{"formula": "W4Fe2Ge", "sg": "I4/mmm", "case": "spin-restricted", "xc": "r²SCAN", "formation enthalpy [eV atom⁻¹]": 0.31}
{"formula": "WSb2F", "sg": "P-3", "xc": "r2SCAN+rVV10", "formation enthalpy [eV atom⁻¹]": -0.77}
{"formula": "SrMgZnP2", "sg": "P3m1", "xc": "LAK", "formation enthalpy [eV atom⁻¹]": -0.99}
{"formula": "TiWN3", "sg": "C2/m", "xc": "r²SCAN", "formation enthalpy [eV atom⁻¹]": -0.97}
{"formula": "AgMn2AlTe4", "sg": "I-4", "xc": "r2SCAN+rVV10", "formation enthalpy [eV atom⁻¹]": -0.46}
{"formula": "PtAl4Ge5", "sg": "Cmmm", "xc": "r²SCAN", "formation enthalpy [eV atom⁻¹]": -0.26}
{"formula": "LuIrO4", "sg": "C2/m", "xc": "r²SCAN", "formation enthalpy [eV atom⁻¹]": -2.11}
{"formula": "LiTa12O12", "sg": "P4/mmm", "xc": "GGA-PBEsol", "formation enthalpy [eV atom⁻¹]": -1.98}
{"formula": "ordered In0.5Ga0.5O", "sg": "R-3m", "xc": "r²SCAN", "formation enthalpy [eV atom⁻¹]": -1.44}
{"formula": "YPt4In", "sg": "F-43m", "xc": "r²SCAN", "formation enthalpy [eV atom⁻¹]": -0.87}
{"formula": "GeSeS", "sg": "I212121", "xc": "r2SCAN+rVV10", "formation enthalpy [eV atom⁻¹]": -0.35}
{"formula": "Ba2NiAs2", "sg": "C2/m", "xc": "r²SCAN", "formation enthalpy [eV atom⁻¹]": -0.95}